Computed values

ωB97M-V/C-PCM//B3LYP-D4 predicts that aqueous-phase oxidation of SiH(OH)2-H at the Si-H bond by the HO2⁻ anion (3 additional explicit water molecules, 1 M etchant, stepwise oxidation) (remark: this method missed its lab check) has a Gibbs energy of the reactant complex relative to the separated reactants (25 °C) of -19.3 kJ/mol, a Gibbs energy of the first transition state relative to the separated reactants (Si-O forms, 25 °C) of 12.9 kJ/mol, a Gibbs energy of the intermediate relative to the separated reactants (adduct, 25 °C) of -8.6 kJ/mol and a Gibbs energy of the product complex relative to the separated reactants (25 °C) of -455.2 kJ/mol.

ωB97M-V/SMD//B3LYP-D4 gives the aqueous cleavage of the Ge-Ge bond of Ge(OH)-Ge at a corner of a ten-atom cage cut from germanium and capped with H, as on a (111) face (a cluster model of germanium) by HF (1 M etchant, 3 more waters treated explicitly, associative channel) (remark: this method missed its lab check) a Gibbs energy of the reactant complex relative to the separated reactants (25 °C) of 15.1 kJ/mol, a Gibbs energy of the first transition state relative to the separated reactants (Ge-F forms, 25 °C) of 98.7 kJ/mol, a Gibbs energy of the first intermediate relative to the separated reactants (adduct, 25 °C) of 89.9 kJ/mol, a Gibbs energy of the second intermediate relative to the separated reactants (with the bond broken and a new group on the center, 25 °C) of 125.9 kJ/mol, a Gibbs energy of the third transition state relative to the separated reactants (H transfer, 25 °C) of 128.8 kJ/mol and a Gibbs energy of the product complex relative to the separated reactants (25 °C) of 10.1 kJ/mol.

DLPNO-CCSD(T)/CBS//B3LYP-D4 plus ωB97M-V/SMD solvation predicts that the aqueous cleavage of the B-N bond of B(NH2)2-NHB(NH2)2 (a cluster model of boron nitride) by F⁻ (3 further explicit waters, etchant at 1 mol/L, associative path) (remark: this method missed its lab check) has a Gibbs energy of the reactant complex relative to the separated reactants (25 °C) of 37.6 kJ/mol, a Gibbs energy of the first transition state relative to the separated reactants (B-F forms, 25 °C) of 106.8 kJ/mol, a Gibbs energy of the first intermediate relative to the separated reactants (adduct, 25 °C) of 83.7 kJ/mol, a Gibbs energy of the second transition state relative to the separated reactants (H transfer, 25 °C) of 107.3 kJ/mol, a Gibbs energy of the second intermediate relative to the separated reactants (adduct, 25 °C) of 105.2 kJ/mol and a Gibbs energy of the third transition state relative to the separated reactants (B-N breaks, 25 °C) of 125.5 kJ/mol.

r2SCAN-D4/SMD//B3LYP-D4 gives F⁻ attack on a SiF3-OSi(OH)3 cluster representing SiO2 with Si–O bond rupture in aqueous medium (1 M etchant, 4 more waters treated explicitly, associative channel) (remark: this method missed its lab check) a Gibbs energy of the reactant complex relative to the separated reactants (25 °C) of -7.9 kJ/mol, a Gibbs energy of the first transition state relative to the separated reactants (Si-F forms, 25 °C) of -5.3 kJ/mol, a Gibbs energy of the first intermediate relative to the separated reactants (adduct, 25 °C) of -47.6 kJ/mol, a Gibbs energy of the second transition state relative to the separated reactants (Si-O forms, 25 °C) of -29.0 kJ/mol, a Gibbs energy of the second intermediate relative to the separated reactants (adduct, 25 °C) of -43.5 kJ/mol and a Gibbs energy of the third intermediate relative to the separated reactants (adduct, 25 °C) of -12.1 kJ/mol.

LC-ωPBE-D3(BJ)/SMD//B3LYP-D4 predicts that oxidative attack by peroxyacetic acid on the Si–H bond of SiH2(OH)-H in aqueous medium (3 additional explicit water molecules, 1 M etchant, stepwise oxidation) (remark: this method missed its lab check) has a Gibbs energy of the reactant complex relative to the separated reactants (25 °C) of 17.0 kJ/mol, a Gibbs energy of the first transition state relative to the separated reactants (Si-O forms and 2 H transfers, 25 °C) of 64.4 kJ/mol, a Gibbs energy of the first intermediate relative to the separated reactants (adduct, 25 °C) of 65.3 kJ/mol, a Gibbs energy of the second intermediate relative to the separated reactants (adduct, 25 °C) of 34.1 kJ/mol, a Gibbs energy of the third transition state relative to the separated reactants (H-O forms, Si-H breaks, O-O breaks and 3 H transfers, 25 °C) of 114.8 kJ/mol and a Gibbs energy of the product complex relative to the separated reactants (25 °C) of -429.2 kJ/mol.

r2SCAN-D4/SMD//B3LYP-D4 gives Si-C bond breaking by HF in the water-solvated Si(OH)3-CH3 cluster model of a low-permittivity organosilicate (1 M etchant, 2 more waters treated explicitly, associative channel) (remark: this method missed its lab check) a Gibbs energy of the reactant complex relative to the separated reactants (25 °C) of 15.5 kJ/mol, a Gibbs energy of the first transition state relative to the separated reactants (Si-F forms and 2 H transfers, 25 °C) of 63.9 kJ/mol, a Gibbs energy of the intermediate relative to the separated reactants (adduct, 25 °C) of 57.9 kJ/mol, a Gibbs energy of the second transition state relative to the separated reactants (Si-C breaks and H transfer, 25 °C) of 149.8 kJ/mol and a Gibbs energy of the product complex relative to the separated reactants (25 °C) of -100.1 kJ/mol.

ωB97M-V/C-PCM//B3LYP-D4 gives W–O bond cleavage in WO2(OH)-OWO2OH (a cluster model of WO3) by HF in aqueous solution (microsolvated by 3 extra waters, 1 mol/L etchant, metal binds the entering ligand first) (remark: this method missed its lab check; includes the metal's uptake of water; the metal may hold too few waters; forms with a further bridge, which can be much lower, were left out) a Gibbs energy of the reactant complex relative to the separated reactants (25 °C) of -40.7 kJ/mol, a Gibbs energy of the first intermediate relative to the separated reactants (with the bond whole and a new group other than water on the metal, 25 °C) of -98.0 kJ/mol, a Gibbs energy of the second transition state relative to the separated reactants (H transfer, 25 °C) of -24.6 kJ/mol, a Gibbs energy of the second intermediate relative to the separated reactants (with the bond whole and a new group other than water on the metal, 25 °C) of -75.8 kJ/mol and a Gibbs energy of the third transition state relative to the separated reactants (W-O breaks, 25 °C) of -42.0 kJ/mol.

ωB97M-V/C-PCM//B3LYP-D4 predicts that the aqueous cleavage of the Si-N bond of Si(OH)3-N(SiH3)2 (a cluster model of silicon nitride) by acetic acid (3 further explicit waters, etchant at 1 mol/L, associative path) (remark: this method missed its lab check) has a Gibbs energy of the reactant complex relative to the separated reactants (25 °C) of 17.0 kJ/mol, a Gibbs energy of the first transition state relative to the separated reactants (Si-O forms, 25 °C) of 83.3 kJ/mol, a Gibbs energy of the intermediate relative to the separated reactants (adduct, 25 °C) of 51.8 kJ/mol, a Gibbs energy of the second transition state relative to the separated reactants (Si-N breaks, 25 °C) of 52.3 kJ/mol and a Gibbs energy of the product complex relative to the separated reactants (25 °C) of 15.0 kJ/mol.

PBE0-D3(BJ)/SMD//B3LYP-D4 predicts that the reaction SiH(SiH3)2-SiH3 + F⁻ (Si-Si cleavage, aqueous, Si cluster model) (microsolvated by 6 additional H2O, c(etchant) = 1 mol/L, direct path without an adduct) (remark: this method missed its lab check) has a Gibbs energy of the reactant complex relative to the separated reactants (25 °C) of 31.7 kJ/mol, a Gibbs energy of the intermediate relative to the separated reactants (with the bond broken and a new group on the center, 25 °C) of 113.4 kJ/mol, a Gibbs energy of the second transition state relative to the separated reactants (Si-O forms and 2 H transfers, 25 °C) of 123.3 kJ/mol and a Gibbs energy of the product complex relative to the separated reactants (25 °C) of 7.3 kJ/mol.

PBE0-D3(BJ)/SMD//B3LYP-D4 gives Al–N bond cleavage in AlF2(H2O)-NHAl(OH)2(H2O) (a cluster model of AlN) by HF2⁻ in aqueous solution (microsolvated by 3 extra waters, 1 mol/L etchant, metal binds the entering ligand first) (remark: this method missed its lab check; includes the metal's uptake of water; the metal may hold too few waters; forms with a further bridge, which can be much lower, were left out) a Gibbs energy of the reactant complex relative to the separated reactants (25 °C) of 1.3 kJ/mol, a Gibbs energy of the first transition state relative to the separated reactants (Al-F forms, 25 °C) of 16.8 kJ/mol, a Gibbs energy of the first intermediate relative to the separated reactants (with the bond whole and a new group other than water on the metal, 25 °C) of -34.9 kJ/mol, a Gibbs energy of the second transition state relative to the separated reactants (Al-F forms, 25 °C) of -7.7 kJ/mol, a Gibbs energy of the second intermediate relative to the separated reactants (with the bond whole and a new group other than water on the metal, 25 °C) of -36.6 kJ/mol and a Gibbs energy of the third transition state relative to the separated reactants (Al-N breaks, 25 °C) of -1.2 kJ/mol.

LC-ωPBE-D3(BJ)/SMD//B3LYP-D4 gives Al–N bond cleavage in Al(OH)2(H2O)-NH2 (a cluster model of AlN) by HBr in aqueous solution (3 additional explicit water molecules, 1 M preassociated etchant, incoming ligand binds to the metal first) (remark: this method missed its lab check; includes the metal's uptake of water; the metal may hold too few waters) a Gibbs energy of the reactant complex relative to the separated reactants (25 °C) of -20.6 kJ/mol, a Gibbs energy of the first transition state relative to the separated reactants (Al-Br forms and H transfer, 25 °C) of -0.2 kJ/mol, a Gibbs energy of the intermediate relative to the separated reactants (with the bond whole and a new group other than water on the metal, 25 °C) of -3.8 kJ/mol, a Gibbs energy of the second transition state relative to the separated reactants (Al-N breaks, 25 °C) of 34.8 kJ/mol and a Gibbs energy of the product complex relative to the separated reactants (25 °C) of -16.2 kJ/mol.

ωB97M-V/SMD//B3LYP-D4 predicts that H3O⁺-mediated Ge–Si bond hydrolysis in GeH3–SiH3 (SiGe cluster model) in aqueous solution (microsolvated by 3 additional H2O, c(etchant) = 1 mol/L, direct path without an adduct) (remark: this method missed its lab check) has a Gibbs energy of the reactant complex relative to the separated reactants (25 °C) of 33.2 kJ/mol, a Gibbs energy of the transition state relative to the separated reactants (Ge-O forms, Ge-Si breaks and 2 H transfers, 25 °C) of 203.7 kJ/mol and a Gibbs energy of the product complex relative to the separated reactants (25 °C) of 24.2 kJ/mol.

ωB97M-V/C-PCM//B3LYP-D4 predicts that the aqueous-phase F⁻ attack that cleaves the Si–N bond of the SiN_x model cluster Si(OH)3-NHSiH3 (1 M etchant, 4 more waters treated explicitly, associative channel) (remark: this method missed its lab check) has a Gibbs energy of the reactant complex relative to the separated reactants (25 °C) of 5.1 kJ/mol, a Gibbs energy of the first transition state relative to the separated reactants (Si-F forms, 25 °C) of 37.4 kJ/mol, a Gibbs energy of the first intermediate relative to the separated reactants (adduct, 25 °C) of 17.7 kJ/mol, a Gibbs energy of the second transition state relative to the separated reactants (H transfer, 25 °C) of 55.2 kJ/mol, a Gibbs energy of the second intermediate relative to the separated reactants (adduct, 25 °C) of 46.5 kJ/mol and a Gibbs energy of the third intermediate relative to the separated reactants (adduct, 25 °C) of 37.5 kJ/mol.

PBE0-D3(BJ)/SMD//B3LYP-D4 predicts that the aqueous oxidation of the Si-Si bond of SiH-Si at a corner of a ten-atom cage cut from silicon and capped with H, as on a (111) face (a cluster model of silicon) by peracetic acid with HF (3 further explicit waters, etchant at 1 mol/L, its parts already together, multistep oxidation) (remark: this method missed its lab check) has a Gibbs energy of the reactant complex relative to the separated reactants (25 °C) of 19.1 kJ/mol, a Gibbs energy of the intermediate relative to the separated reactants (adduct, 25 °C) of 101.5 kJ/mol, a Gibbs energy of the second transition state relative to the separated reactants (Si-O forms, Si-Si breaks, O-O breaks and H transfer, 25 °C) of 105.3 kJ/mol and a Gibbs energy of the product complex relative to the separated reactants (25 °C) of -421.9 kJ/mol.

DLPNO-CCSD(T)/CBS//B3LYP-D4 plus ωB97M-V/SMD solvation predicts that F⁻ attack on a GeH2(SiH3)-SiH3 cluster representing SiGe with Ge–Si bond rupture in aqueous medium (1 M etchant, no further explicit water, direct path not via an adduct) (remark: this method missed its lab check; with so few waters the separated reactants lie too high, so the etchant seems too reactive) has a Gibbs energy of the reactant complex relative to the separated reactants (25 °C) of 17.7 kJ/mol and a Gibbs energy of the product complex relative to the separated reactants (25 °C) of 97.0 kJ/mol.

r2SCAN-D4/SMD//B3LYP-D4 predicts that aqueous H3PO4 attack on the In-O bond joining In(OH)2(H2O) and OZn(OH)(H2O)2 in a cluster model of an In/Ga/Zn/Sn oxide like IGZO or ITO (microsolvated by 3 extra waters, 1 mol/L etchant, metal binds the entering ligand first) (remark: this method missed its lab check; includes the metal's uptake of water; the metal may hold too few waters; forms with a further bridge, which can be much lower, were left out) has a Gibbs energy of the reactant complex relative to the separated reactants (25 °C) of -81.1 kJ/mol, a Gibbs energy of the first transition state relative to the separated reactants (In-O forms, 25 °C) of -64.1 kJ/mol, a Gibbs energy of the intermediate relative to the separated reactants (with the bond whole and a new group other than water on the metal, 25 °C) of -98.6 kJ/mol, a Gibbs energy of the second transition state relative to the separated reactants (In-O breaks and H transfer, 25 °C) of -71.5 kJ/mol and a Gibbs energy of the product complex relative to the separated reactants (25 °C) of -82.7 kJ/mol.

ωB97M-V/C-PCM//B3LYP-D4 predicts that the HF2⁻-induced splitting of the Si–N bond of the water-solvated silicon nitride cluster Si(OH)3-NHSi(NH2)3 (1 M etchant, 3 more waters treated explicitly, associative channel) (remark: this method missed its lab check) has a Gibbs energy of the reactant complex relative to the separated reactants (25 °C) of 8.7 kJ/mol, a Gibbs energy of the first transition state relative to the separated reactants (Si-F forms, 25 °C) of 65.3 kJ/mol, a Gibbs energy of the intermediate relative to the separated reactants (adduct, 25 °C) of 7.8 kJ/mol and a Gibbs energy of the product complex relative to the separated reactants (25 °C) of -21.0 kJ/mol.

ωB97M-V/C-PCM//B3LYP-D4 predicts that the aqueous cleavage of the Ta-N bond of TaO(OH)2-NHTaO(OH)2 (a cluster model of the oxidised surface of a nitride of Ta) by H3PO4 (3 further explicit waters, etchant at 1 mol/L, a path on which the metal first binds the new group) (remark: this method missed its lab check; includes the metal's uptake of water; the metal may hold too few waters; forms with a further bridge, which can be much lower, were left out) has a Gibbs energy of the reactant complex relative to the separated reactants (25 °C) of -127.4 kJ/mol, a Gibbs energy of the first transition state relative to the separated reactants (Ta-O forms, 25 °C) of -130.3 kJ/mol, a Gibbs energy of the first intermediate relative to the separated reactants (with the bond whole and a new group other than water on the metal, 25 °C) of -183.0 kJ/mol, a Gibbs energy of the second transition state relative to the separated reactants (Ta-O forms, 25 °C) of -150.6 kJ/mol and a Gibbs energy of the second intermediate relative to the separated reactants (with the bond whole and a new group other than water on the metal, 25 °C) of -199.5 kJ/mol.

ωB97M-V/SMD//B3LYP-D4 gives Hf–N bond cleavage in HfF3-NH2 (a cluster model of the oxidized hafnium nitride surface) by F⁻ in aqueous solution (microsolvated by 3 extra waters, 1 mol/L etchant, metal binds the entering ligand first) (remark: this method missed its lab check; includes the metal's uptake of water; the metal may hold too few waters) a Gibbs energy of the reactant complex relative to the separated reactants (25 °C) of -149.5 kJ/mol, a Gibbs energy of the first transition state relative to the separated reactants (Hf-F forms, 25 °C) of -115.7 kJ/mol, a Gibbs energy of the intermediate relative to the separated reactants (with the bond whole and a new group other than water on the metal, 25 °C) of -187.4 kJ/mol, a Gibbs energy of the second transition state relative to the separated reactants (Hf-N breaks, 25 °C) of -138.5 kJ/mol and a Gibbs energy of the product complex relative to the separated reactants (25 °C) of -181.2 kJ/mol.

ωB97M-V/SMD//B3LYP-D4 predicts that HF2⁻-induced Si-O bond cleavage of the Si(CH2NH2)(OH)2-OSiH3 cluster (low-k film or silane monolayer model) in aqueous solution (1 M etchant, 3 more waters treated explicitly, associative channel) (remark: this method missed its lab check) has a Gibbs energy of the reactant complex relative to the separated reactants (25 °C) of -16.6 kJ/mol, a Gibbs energy of the first transition state relative to the separated reactants (Si-F forms, 25 °C) of -2.5 kJ/mol, a Gibbs energy of the intermediate relative to the separated reactants (adduct, 25 °C) of -23.1 kJ/mol, a Gibbs energy of the second transition state relative to the separated reactants (Si-O breaks, 25 °C) of 25.8 kJ/mol and a Gibbs energy of the product complex relative to the separated reactants (25 °C) of -1.2 kJ/mol.

ωB97M-V/C-PCM//B3LYP-D4 predicts that Si–O bond cleavage in SiF3-OSi(OH)3 (a cluster model of SiO2) by H3PO4 in aqueous solution (no extra explicit H2O, [etchant] = 1 M, associative mechanism) (remark: this method missed its lab check) has a Gibbs energy of the reactant complex relative to the separated reactants (25 °C) of 8.5 kJ/mol, a Gibbs energy of the first transition state relative to the separated reactants (Si-O forms, 25 °C) of 16.8 kJ/mol, a Gibbs energy of the first intermediate relative to the separated reactants (adduct, 25 °C) of 10.6 kJ/mol, a Gibbs energy of the second intermediate relative to the separated reactants (adduct, 25 °C) of 48.0 kJ/mol, a Gibbs energy of the third transition state relative to the separated reactants (Si-O breaks, 25 °C) of 59.6 kJ/mol and a Gibbs energy of the product complex relative to the separated reactants (25 °C) of 38.7 kJ/mol.

ωB97M-V/C-PCM//B3LYP-D4 predicts that silicon-germanium bond oxidation by an aqueous etchant of H2O2 plus HF in the SiH2(OH)-GeH3 cluster used to model SiGe (3 extra explicit H2O, preassociated etchant at 1 mol/L, multistep oxidation) (remark: this method missed its lab check) has a Gibbs energy of the reactant complex relative to the separated reactants (25 °C) of 22.4 kJ/mol, a Gibbs energy of the first transition state relative to the separated reactants (Si-O forms and 5 H transfers, 25 °C) of 67.7 kJ/mol, a Gibbs energy of the intermediate relative to the separated reactants (adduct, 25 °C) of 34.3 kJ/mol, a Gibbs energy of the second transition state relative to the separated reactants (Ge-O forms, Si-Ge breaks, O-O breaks and 3 H transfers, 25 °C) of 90.7 kJ/mol and a Gibbs energy of the product complex relative to the separated reactants (25 °C) of -446.9 kJ/mol.

ωB97M-V/C-PCM//B3LYP-D4 predicts that HF2⁻ attack, with NH4⁺, on the Si-Si bond of SiH2-Si in water, at an edge site of a ten-atom Si cluster capped with H that models a Si(100) surface (3 extra explicit H2O, [preassociated etchant] = 1 M, associative mechanism) (remark: this method missed its lab check) has a Gibbs energy of the reactant complex relative to the separated reactants (25 °C) of 37.6 kJ/mol, a Gibbs energy of the first transition state relative to the separated reactants (Si-F forms and 2 H transfers, 25 °C) of 85.1 kJ/mol, a Gibbs energy of the first intermediate relative to the separated reactants (adduct, 25 °C) of 69.1 kJ/mol, a Gibbs energy of the second intermediate relative to the separated reactants (with the bond broken and a new group on the center, 25 °C) of 100.2 kJ/mol, a Gibbs energy of the third transition state relative to the separated reactants (H transfer, 25 °C) of 104.9 kJ/mol and a Gibbs energy of the product complex relative to the separated reactants (25 °C) of -38.1 kJ/mol.

DLPNO-CCSD(T)/CBS//B3LYP-D4 plus ωB97M-V/SMD solvation gives Si-H bond breaking by aqueous HF2⁻ etchant on silicon (Si(SiH3)3-H cluster model) (1 M etchant, 2 more waters treated explicitly, associative channel) (remark: this method missed its lab check) a Gibbs energy of the reactant complex relative to the separated reactants (25 °C) of 34.8 kJ/mol, a Gibbs energy of the first transition state relative to the separated reactants (Si-F forms, 25 °C) of 85.4 kJ/mol, a Gibbs energy of the intermediate relative to the separated reactants (adduct, 25 °C) of 76.2 kJ/mol and a Gibbs energy of the product complex relative to the separated reactants (25 °C) of -26.7 kJ/mol.